Relaxed structures from a DFT study of Si on Ga's site at the Sb core of the 30° Shockley partial in GaSb (F-43m)

They can include metastable forms and reference structures, such as a clean host or a free molecule. Learned potentials proposed many of the starting structures, and made any amorphous part.

The defect in the dipole's cell (Ga287Sb288Si, charge -1), relaxed in r2SCAN:
576
Lattice="23.1983 -21.2788 1.0439 21.9976 21.2788 -0.9209 0 0 17.3492" pbc="T T T"
Sb 13.518 10.17 -0.385
Ga 31.083 11.1 -0.311
Sb 18.602 6.634 -0.198
Sb 26.136 6.633 -0.164
Ga 21.114 7.512 -0.161
Ga 28.63 7.522 -0.222
Sb 21.09 10.168 -0.176
Sb 28.6 10.176 -0.225
Ga 16.042 11.049 -0.248
Ga 23.598 11.053 -0.169
Sb 16.07 13.714 -0.218
Ga 26.112 14.601 -0.163
Ga 18.669 3.978 -0.125
Ga 26.206 3.979 -0.107
Sb 23.607 13.71 -0.131
Ga 18.593 14.593 -0.142
Sb 18.658 17.251 -0.054
Sb 26.153 17.256 -0.085
Ga 23.84 0.436 0.045
Ga 21.181 18.15 -0.024
Ga 16.318 0.455 0.089
Sb 13.808 -0.456 0.184
Ga 13.981 -3.123 0.321
Ga 29.065 -3.098 0.263
Sb 31.693 -7.509 0.433
Sb 34.227 -3.88 0.432
Ga 11.552 -6.627 0.505
Ga 34.21 -6.567 0.535
Sb 11.5 -3.971 0.499
Sb 9.073 -7.542 0.645
Ga 6.662 -3.141 0.765
Ga 36.773 -3.038 0.929
Sb 6.854 -0.477 0.91
Ga 4.379 0.451 1.02
Sb 44.575 -0.462 1.19
Ga 42.107 0.447 1.252
Sb 4.59 3.11 1.303
Sb 36.931 -0.392 1.407
Ga 7.135 3.99 1.371
Sb 7.185 6.65 1.477
Ga 37.317 4.056 1.623
Sb 37.356 6.694 1.657
Ga 9.722 7.49 1.689
Sb 34.831 3.222 1.824
Ga 32.363 7.576 1.797
Sb 32.341 10.216 1.825
Ga 12.257 11.093 1.753
Sb 12.343 2.975 1.858
Sb 14.793 6.603 1.869
Sb 29.889 6.642 1.936
Sb 17.306 10.162 1.934
Ga 14.868 3.932 1.965
Ga 29.949 3.986 2.003
Sb 22.379 6.629 2.014
Ga 17.317 7.498 1.957
Ga 24.881 7.513 2.006
Sb 24.851 10.167 1.995
Ga 19.824 11.048 1.99
Ga 27.35 11.056 1.954
Sb 19.843 13.708 2.028
Sb 27.347 13.708 1.993
Ga 22.357 14.598 2.046
Sb 32.519 -0.437 2.128
Sb 19.946 3.093 2.064
Sb 27.465 3.091 2.064
Ga 22.448 3.975 2.075
Sb 22.413 17.256 2.133
Ga 24.926 18.158 2.108
Sb 17.615 -0.454 2.242
Sb 25.133 -0.454 2.208
Ga 20.1 0.443 2.214
Ga 27.624 0.436 2.166
Si 12.534 0.379 2.337
Sb 20.262 -18.166 2.383
Ga 22.769 -17.269 2.351
Sb 22.835 -14.613 2.431
Ga 25.346 -13.726 2.444
Ga 22.831 -6.642 2.439
Sb 22.771 -3.988 2.367
Ga 17.743 -3.107 2.383
Ga 25.273 -3.106 2.372
Ga 17.85 -13.705 2.494
Sb 17.854 -11.055 2.518
Sb 25.37 -11.068 2.473
Ga 20.353 -10.177 2.473
Ga 27.886 -10.192 2.521
Sb 20.33 -7.524 2.453
Sb 27.879 -7.532 2.492
Ga 15.308 -6.657 2.527
Sb 15.26 -4.004 2.469
Sb 30.353 -3.983 2.475
Ga 32.861 -3.055 2.528
Ga 12.841 -10.182 2.633
Sb 12.813 -7.534 2.648
Ga 30.394 -6.644 2.574
Sb 32.945 -11.106 2.685
Sb 35.477 -7.505 2.74
Ga 10.329 -3.115 2.742
Ga 34.806 0.708 2.658
Ga 7.843 -6.678 2.845
Sb 7.858 -4.035 2.919
Ga 38.009 -6.656 2.983
Sb 38.064 -3.994 3.071
Ga 8.095 0.45 3.088
Ga 40.613 -3.13 3.168
Sb 3.1 -0.45 3.179
Ga 0.613 0.449 3.26
Sb 40.88 -0.474 3.404
Sb 10.452 -0.589 3.521
Ga 38.416 0.391 3.507
Sb 8.383 3.078 3.554
Sb 38.539 3.082 3.732
Ga 36.109 7.577 3.836
Ga 10.957 3.85 3.943
Sb 10.993 6.549 3.888
Ga 33.626 4.177 3.984
Sb 33.59 6.785 3.978
Ga 13.507 7.489 4.009
Sb 13.515 10.171 3.951
Ga 31.093 11.058 4.025
Sb 18.603 6.633 4.142
Ga 28.636 7.52 4.112
Sb 28.6 10.169 4.111
Ga 16.038 11.055 4.09
Sb 16.061 13.723 4.122
Sb 16.172 3.084 4.173
Sb 31.21 3.095 4.155
Ga 18.677 3.981 4.216
Ga 26.205 3.971 4.228
Sb 26.142 6.626 4.17
Ga 21.115 7.513 4.175
Sb 21.09 10.168 4.16
Ga 23.597 11.054 4.167
Sb 23.605 13.71 4.205
Ga 18.586 14.596 4.2
Ga 26.109 14.602 4.177
Ga 31.278 0.412 4.307
Sb 23.715 3.087 4.254
Sb 18.643 17.255 4.296
Sb 26.151 17.259 4.258
Ga 21.166 18.153 4.316
Sb 21.384 -0.45 4.383
Sb 28.81 -0.456 4.387
Ga 16.378 0.442 4.401
Ga 23.872 0.435 4.366
Sb 24.006 -18.164 4.51
Ga 26.531 -17.272 4.523
Ga 21.506 -3.103 4.522
Sb 13.883 -0.449 4.488
Ga 19.022 -17.273 4.571
Sb 19.085 -14.614 4.643
Sb 26.599 -14.612 4.612
Ga 21.586 -13.727 4.608
Sb 21.602 -11.069 4.637
Ga 24.108 -10.185 4.638
Sb 24.091 -7.529 4.617
Ga 26.601 -6.653 4.645
Ga 19.072 -6.643 4.62
Sb 19.014 -3.99 4.551
Sb 26.545 -3.998 4.564
Ga 13.986 -3.138 4.63
Ga 29.051 -3.102 4.606
Ga 29.124 -13.732 4.683
Sb 29.157 -11.066 4.705
Ga 16.603 -10.177 4.696
Sb 16.579 -7.529 4.682
Sb 14.11 -11.065 4.775
Ga 31.684 -10.188 4.826
Sb 31.697 -7.508 4.77
Sb 34.243 -3.883 4.767
Ga 11.586 -6.721 4.871
Ga 34.217 -6.57 4.869
Sb 11.539 -4.087 4.877
Sb 9.084 -7.578 4.986
Ga 6.652 -3.111 5.118
Ga 36.812 -3.082 5.245
Ga 34.891 0.704 5.17
Sb 6.812 -0.442 5.254
Ga 4.34 0.455 5.372
Sb 44.53 -0.456 5.537
Ga 42.046 0.446 5.625
Sb 4.579 3.112 5.647
Sb 37.171 -0.462 5.69
Ga 7.124 3.986 5.723
Sb 7.183 6.647 5.819
Ga 37.343 4.062 5.911
Sb 37.364 6.699 5.979
Ga 9.723 7.48 6.022
Sb 34.872 3.201 6.073
Ga 12.254 11.092 6.091
Sb 12.313 3.014 6.184
Sb 14.799 6.607 6.205
Ga 32.355 7.578 6.184
Sb 32.343 10.212 6.189
Ga 14.84 3.938 6.296
Ga 29.94 3.986 6.303
Sb 22.38 6.627 6.35
Sb 29.882 6.64 6.276
Ga 17.319 7.502 6.294
Ga 24.881 7.507 6.338
Sb 17.307 10.164 6.268
Sb 24.845 10.159 6.331
Ga 19.825 11.045 6.326
Ga 27.344 11.04 6.292
Sb 27.332 13.688 6.331
Sb 32.742 -0.378 6.411
Sb 19.955 3.092 6.402
Sb 27.458 3.088 6.404
Ga 22.453 3.973 6.414
Sb 19.843 13.703 6.362
Ga 22.354 14.594 6.382
Ga 24.912 18.154 6.445
Ga 20.135 0.442 6.538
Ga 27.577 0.434 6.545
Sb 22.405 17.251 6.466
Sb 17.661 -0.459 6.565
Sb 25.101 -0.459 6.567
Sb 20.249 -18.165 6.726
Ga 22.759 -17.269 6.692
Sb 22.768 -3.99 6.706
Ga 17.76 -3.112 6.715
Ga 25.268 -3.11 6.711
Ga 12.551 0.396 6.693
Sb 22.829 -14.611 6.771
Ga 17.856 -13.704 6.824
Ga 25.343 -13.723 6.782
Sb 25.37 -11.064 6.811
Ga 20.354 -10.176 6.809
Sb 20.329 -7.524 6.792
Sb 27.886 -7.521 6.831
Ga 22.829 -6.643 6.777
Sb 15.275 -4 6.791
Sb 30.375 -3.96 6.807
Sb 17.856 -11.056 6.855
Ga 27.888 -10.183 6.863
Ga 15.324 -6.658 6.856
Ga 30.406 -6.627 6.908
Ga 32.889 -3.015 6.85
Sb 32.944 -11.114 7.02
Ga 12.863 -10.25 6.973
Sb 12.862 -7.622 6.983
Sb 35.471 -7.506 7.081
Ga 10.327 -3.274 7.119
Ga 7.826 -6.711 7.172
Ga 38.001 -6.653 7.332
Sb 7.824 -4.073 7.258
Sb 38.042 -3.988 7.437
Ga 40.585 -3.115 7.515
Sb 3.061 -0.454 7.51
Ga 7.937 0.453 7.506
Ga 0.599 0.455 7.58
Sb 10.3 -0.686 7.741
Sb 40.76 -0.449 7.784
Ga 38.276 0.488 7.936
Sb 8.39 3.071 7.901
Sb 38.506 3.149 8.084
Sb 10.986 6.565 8.236
Ga 36.119 7.54 8.18
Ga 10.973 3.875 8.279
Ga 33.64 4.008 8.297
Sb 33.627 6.663 8.304
Ga 13.507 7.492 8.343
Sb 13.516 10.172 8.286
Sb 28.596 10.159 8.449
Ga 16.04 11.05 8.426
Ga 31.079 11.075 8.364
Sb 16.171 3.08 8.496
Sb 31.174 3.119 8.483
Ga 18.673 3.98 8.547
Sb 18.607 6.635 8.477
Sb 26.134 6.626 8.51
Ga 21.117 7.512 8.512
Ga 28.628 7.509 8.453
Sb 21.088 10.167 8.499
Ga 23.595 11.05 8.505
Sb 16.066 13.714 8.455
Sb 23.597 13.705 8.544
Ga 18.589 14.592 8.531
Ga 26.099 14.594 8.514
Ga 31.399 0.475 8.555
Sb 23.715 3.086 8.595
Ga 26.206 3.974 8.568
Sb 26.128 17.248 8.594
Sb 18.648 17.25 8.619
Ga 21.167 18.151 8.649
Sb 21.368 -0.452 8.736
Sb 28.906 -0.448 8.69
Ga 16.448 0.44 8.727
Ga 23.848 0.433 8.719
Sb 24.003 -18.162 8.847
Sb 14.003 -0.486 8.789
Ga 19.015 -17.265 8.915
Ga 26.526 -17.264 8.864
Ga 21.58 -13.722 8.948
Sb 19.014 -3.994 8.893
Sb 26.551 -3.987 8.902
Ga 21.504 -3.104 8.862
Ga 29.062 -3.099 8.938
Sb 19.076 -14.606 8.985
Sb 26.598 -14.607 8.95
Ga 29.126 -13.738 9.027
Sb 21.6 -11.064 8.977
Sb 29.157 -11.071 9.045
Ga 16.599 -10.186 9.034
Ga 24.108 -10.181 8.977
Sb 16.578 -7.534 9.022
Sb 24.093 -7.524 8.955
Ga 19.071 -6.647 8.962
Ga 26.605 -6.645 8.983
Ga 14.031 -3.147 8.973
Sb 14.114 -11.1 9.131
Sb 31.693 -7.509 9.107
Sb 34.227 -3.878 9.107
Ga 31.683 -10.19 9.161
Ga 11.614 -6.825 9.175
Ga 34.21 -6.566 9.209
Sb 11.621 -4.215 9.183
Sb 9.08 -7.573 9.32
Ga 6.621 -3.125 9.454
Ga 36.774 -3.036 9.603
Sb 6.661 -0.452 9.633
Ga 4.22 0.471 9.726
Sb 44.55 -0.46 9.856
Ga 42.088 0.449 9.92
Sb 4.567 3.115 9.988
Sb 36.938 -0.39 10.081
Ga 7.133 3.962 10.076
Sb 7.183 6.631 10.163
Ga 37.318 4.057 10.304
Sb 37.355 6.696 10.345
Ga 9.717 7.489 10.367
Ga 12.255 11.092 10.427
Sb 12.362 3.027 10.507
Sb 34.831 3.223 10.501
Sb 14.812 6.628 10.537
Ga 32.362 7.566 10.472
Sb 32.345 10.202 10.5
Ga 14.864 3.966 10.624
Sb 29.888 6.635 10.612
Ga 17.328 7.515 10.63
Sb 17.311 10.174 10.608
Ga 27.345 11.044 10.626
Sb 10.353 -0.691 10.726
Sb 19.949 3.092 10.738
Sb 27.463 3.088 10.741
Ga 22.447 3.975 10.749
Ga 29.947 3.98 10.68
Sb 22.379 6.628 10.688
Ga 24.88 7.509 10.68
Sb 24.847 10.162 10.669
Ga 19.827 11.053 10.664
Sb 19.839 13.71 10.703
Sb 27.339 13.694 10.663
Ga 22.349 14.596 10.722
Sb 32.52 -0.437 10.805
Ga 27.617 0.434 10.846
Sb 22.394 17.252 10.808
Ga 24.899 18.152 10.785
Sb 17.658 -0.455 10.926
Sb 25.124 -0.454 10.893
Ga 12.735 0.412 10.932
Ga 20.128 0.443 10.897
Ga 22.759 -17.265 11.028
Sb 22.767 -3.985 11.047
Ga 25.269 -3.106 11.05
Sb 20.254 -18.165 11.058
Sb 22.83 -14.609 11.106
Ga 25.341 -13.723 11.121
Sb 25.367 -11.065 11.149
Sb 20.326 -7.52 11.136
Ga 22.828 -6.64 11.117
Sb 15.286 -4.012 11.141
Ga 17.762 -3.109 11.057
Ga 17.848 -13.702 11.173
Sb 17.85 -11.05 11.201
Ga 20.35 -10.174 11.151
Ga 27.885 -10.19 11.201
Sb 27.877 -7.53 11.17
Ga 15.325 -6.664 11.2
Sb 30.352 -3.984 11.151
Ga 32.861 -3.055 11.204
Ga 12.864 -10.25 11.321
Sb 12.861 -7.622 11.338
Ga 30.394 -6.645 11.25
Ga 10.358 -3.281 11.315
Ga 34.811 0.708 11.333
Sb 32.942 -11.107 11.36
Sb 35.476 -7.505 11.413
Ga 7.832 -6.696 11.509
Sb 7.845 -4.056 11.578
Ga 38.008 -6.656 11.657
Sb 38.062 -3.994 11.746
Ga 40.611 -3.129 11.845
Ga 8.086 0.397 11.758
Sb 3.001 -0.458 11.874
Ga 0.542 0.456 11.946
Sb 40.883 -0.474 12.084
Ga 38.419 0.389 12.187
Sb 8.442 3.031 12.229
Sb 38.538 3.081 12.412
Ga 36.11 7.579 12.533
Ga 11.005 3.87 12.603
Sb 10.997 6.563 12.566
Sb 13.518 10.178 12.624
Ga 33.627 4.178 12.662
Sb 33.59 6.786 12.657
Ga 13.513 7.498 12.677
Ga 31.094 11.061 12.694
Sb 16.165 3.088 12.832
Sb 31.21 3.095 12.832
Sb 18.606 6.635 12.814
Sb 26.141 6.626 12.846
Ga 21.115 7.513 12.849
Ga 28.635 7.521 12.787
Sb 21.09 10.168 12.835
Sb 28.6 10.17 12.784
Ga 16.04 11.06 12.765
Ga 23.597 11.052 12.842
Sb 16.061 13.727 12.798
Ga 26.105 14.598 12.845
Sb 23.711 3.088 12.931
Ga 18.669 3.981 12.884
Ga 26.203 3.971 12.904
Sb 23.603 13.708 12.877
Ga 18.586 14.597 12.877
Sb 26.146 17.252 12.92
Ga 31.278 0.412 12.983
Sb 18.641 17.255 12.974
Ga 21.163 18.153 12.997
Sb 28.81 -0.456 13.064
Sb 21.368 -0.446 13.086
Ga 16.375 0.441 13.058
Ga 23.861 0.436 13.055
Sb 23.993 -18.162 13.186
Ga 19.019 -17.271 13.249
Ga 26.52 -17.264 13.206
Sb 19.008 -3.983 13.241
Sb 26.543 -3.995 13.241
Ga 21.501 -3.099 13.206
Sb 13.915 -0.464 13.166
Sb 19.083 -14.613 13.321
Sb 26.595 -14.607 13.29
Ga 21.584 -13.725 13.286
Sb 21.6 -11.067 13.315
Ga 24.106 -10.184 13.315
Sb 24.09 -7.528 13.294
Ga 26.599 -6.65 13.322
Ga 19.067 -6.636 13.305
Ga 14.011 -3.122 13.292
Ga 29.05 -3.102 13.282
Ga 29.126 -13.741 13.365
Sb 29.158 -11.073 13.382
Ga 16.598 -10.166 13.382
Sb 16.571 -7.515 13.376
Sb 31.698 -7.512 13.445
Sb 34.244 -3.885 13.442
Sb 14.11 -11.063 13.49
Ga 31.684 -10.192 13.504
Ga 11.592 -6.72 13.49
Ga 34.218 -6.572 13.544
Sb 11.569 -4.089 13.503
Sb 9.089 -7.576 13.648
Ga 6.642 -3.113 13.779
Ga 34.895 0.702 13.847
Ga 36.813 -3.084 13.921
Sb 6.77 -0.449 13.934
Ga 4.308 0.452 14.011
Sb 44.519 -0.457 14.241
Ga 42.039 0.444 14.317
Sb 4.581 3.103 14.312
Sb 37.174 -0.465 14.368
Ga 7.146 3.941 14.388
Sb 7.192 6.616 14.489
Ga 37.343 4.061 14.594
Sb 34.873 3.2 14.75
Sb 37.365 6.698 14.668
Ga 9.725 7.472 14.702
Sb 10.211 -0.619 14.824
Sb 12.356 3.021 14.844
Ga 12.255 11.088 14.767
Sb 14.81 6.629 14.874
Ga 32.356 7.59 14.86
Sb 17.314 10.174 14.943
Sb 32.34 10.227 14.865
Ga 14.851 3.968 14.957
Ga 29.94 3.992 14.979
Sb 22.378 6.627 15.025
Sb 29.884 6.648 14.952
Ga 17.327 7.514 14.965
Ga 24.88 7.509 15.013
Sb 24.848 10.163 15.005
Ga 27.347 11.049 14.964
Ga 19.831 11.051 15.001
Sb 19.85 13.708 15.038
Sb 27.341 13.699 14.998
Sb 32.745 -0.379 15.086
Sb 19.944 3.093 15.076
Sb 27.459 3.091 15.08
Ga 22.446 3.973 15.089
Ga 22.361 14.598 15.057
Sb 22.418 17.254 15.14
Ga 24.929 18.156 15.116
Sb 25.101 -0.457 15.247
Ga 20.083 0.443 15.238
Ga 27.578 0.437 15.221
Sb 17.588 -0.446 15.273
Ga 12.547 0.389 15.292
Sb 20.247 -18.167 15.402
Ga 22.757 -17.269 15.37
Sb 22.829 -14.611 15.447
Sb 22.766 -3.988 15.385
Ga 17.738 -3.098 15.401
Ga 25.267 -3.108 15.389
Ga 17.856 -13.701 15.503
Ga 25.342 -13.723 15.46
Sb 17.854 -11.052 15.535
Sb 25.371 -11.063 15.487
Ga 20.353 -10.174 15.488
Ga 27.888 -10.182 15.535
Sb 20.327 -7.522 15.472
Sb 27.888 -7.52 15.504
Ga 15.301 -6.631 15.547
Ga 22.827 -6.642 15.455
Sb 15.249 -3.973 15.486
Sb 30.376 -3.961 15.482
Ga 32.89 -3.016 15.525
Ga 30.407 -6.628 15.583
Sb 32.945 -11.119 15.7
Ga 12.843 -10.18 15.666
Sb 12.816 -7.533 15.68
Ga 10.31 -3.097 15.651
Sb 35.471 -7.509 15.757
Ga 7.835 -6.691 15.834
Sb 7.856 -4.055 15.902
Ga 38.001 -6.654 16.009
Sb 38.043 -3.989 16.114
Ga 8.177 0.395 16.126
Ga 40.588 -3.118 16.195
Sb 3.104 -0.455 16.194
Ga 0.633 0.45 16.269
Sb 40.761 -0.453 16.473
Ga 38.277 0.483 16.618
Sb 8.408 3.041 16.577
Sb 38.51 3.142 16.76
Ga 10.968 3.853 16.916
Sb 10.998 6.552 16.918
Ga 36.111 7.564 16.856
Ga 33.64 4.013 16.971
Sb 33.625 6.67 16.979
Ga 13.512 7.489 17.017
Ga 31.403 0.478 17.227
Sb 16.157 3.094 17.166
Sb 31.175 3.122 17.157
Sb 23.714 3.089 17.269
Sb 21.355 -0.451 17.412
Sb 28.912 -0.447 17.361
Sb 24.012 -18.164 17.518
Ga 26.536 -17.27 17.533
Ga 21.495 -3.103 17.54
Ga 19.018 -17.268 17.592
Sb 26.603 -14.612 17.623
Ga 21.583 -13.724 17.624
Sb 24.097 -7.525 17.629
Ga 19.062 -6.643 17.638
Sb 19.002 -3.989 17.57
Sb 26.555 -3.988 17.575
Sb 19.08 -14.609 17.659
Ga 29.13 -13.739 17.686
Sb 21.604 -11.066 17.651
Sb 29.159 -11.072 17.712
Ga 16.593 -10.177 17.711
Ga 24.11 -10.182 17.652
Sb 16.566 -7.525 17.699
Ga 26.608 -6.645 17.656
Sb 14.1 -11.067 17.808
Ga 31.683 -10.189 17.836
